DFT results

tetragonal Co$_{4}$LaCaGe$_{4}$ (space group P4/mmm) by DFT (LDA) => density of states within about 0.2 eV of the Fermi level 0.756 states/eV per atom
tetragonal CuHfSc (space group I4mm) by BLYP => density of states within about 0.2 eV of the Fermi level 1.316 states/eV per atom, mean Fermi velocity 2.264 10⁵ m/s
tetragonal GaRu$_{4}$Ti$_{5}$(110) slab (space group P4/mmm), 4.3 Å slab by DFT (r2SCAN) => density of states within about 0.2 eV of the Fermi level 0.792 states/eV per atom
Pd2AsTe (space group P21/c), (010) surface, 9.7 Å film by DFT (r2SCAN) => density of states within about 0.2 eV of the Fermi level 0.545 states/eV per atom
orthorhombic SnNiCuAg(010) slab (space group Ama2), 8.9 Å slab by DFT-PBEsol (remark: doubtful) => density of states within about 0.2 eV of the Fermi level 0.524 states/eV per atom
TiMo11 (space group Cmmm), (010) surface, 6.6 Å film by hybrid DFT (HSE06) => density of states within about 0.2 eV of the Fermi level 0.791 states/eV per atom
tetragonal SnPd$_{5}$Te$_{2}$ (space group I4/mmm), two-dimensional structure, layer count 1 by rev-vdW-DF2 => density of states within about 0.2 eV of the Fermi level 0.425 states/eV per atom
tetragonal PtCoZr$_{4}$(101) slab (space group P4/mcc), 4.1 Å slab by DFT-PBEsol => density of states within about 0.2 eV of the Fermi level 1.286 states/eV per atom